Calculated properties

When Sn-doped InN (P63mc, 1.39% of In sites substituted, 4.5×10²⁰ cm⁻³) (periodic dopants in the neutral charge state, lattice vectors of the r2SCAN-relaxed undoped host, spin-orbit effects omitted) is calculated with LAK on r2SCAN geometries (remark: the same calculation in HSE06 missed its lab check), the computed change in Eg with doping (host-like valence edge to host-like conduction edge) is -0.018 eV.

We ran HISS + transition-state theory with r2SCAN prefactors on V_O filled by two H in low-density amorphous InGaZnO4 (mass density 4.75 g/cm³) (mean of the values at the individual sites) (remark: a learned potential made the glass; not checked against measurements) and found that its lg(k/s⁻¹) for the lowest-barrier H jump from metal to metal at 100 °C in charge state 0 is 2.0, its lg(k/s⁻¹) for the lowest-barrier H jump from metal to metal at 250 °C in charge state 0 is 5.3 and its lg(k/s⁻¹) for the lowest-barrier H jump from metal to metal at 400 °C in charge state 0 is 7.1.

We ran r²SCAN on t-phase Hf0.5Zr0.5O2 (P42/nmc) with 6.25% Er (cation-site basis) and 1.56% compensating O vacancies (O-site basis) (in-plane lattice fixed to the polar phase's (001) plane at +2% biaxial strain, most stable orientation of this phase, one Hf15Zr15Er2O63 special quasirandom structure) (remark: not checked against measurements; the tetragonal cell is distorted, and is tetragonal only on average) and found that its short lattice constant of the pseudocubic cell is 5.167 angstrom, its intermediate pseudocubic lattice parameter is 5.169 angstrom and its maximum pseudocubic lattice parameter is 5.382 angstrom.

When gaseous AlBr3(NHMe2) (name: tribromo(dimethylamine)aluminium) is calculated with G0W0@ωB97X-D3(BJ)//ωB97X-D3(BJ) (remark: not checked against measurements), the ionization energy of occupied level 2, counted from the highest, degenerate levels grouped is 10.4 eV, the ionization energy of occupied level 3, counted from the highest, degenerate levels grouped is 10.8 eV, the ionization energy of occupied level 4, counted from the highest, degenerate levels grouped is 10.9 eV, the ionization energy of occupied level 5, counted from the highest, degenerate levels grouped is 12.0 eV, the ionization energy of occupied level 6, counted from the highest, degenerate levels grouped is 12.6 eV and the ionization energy of occupied level 7, counted from the highest, degenerate levels grouped is 14.4 eV.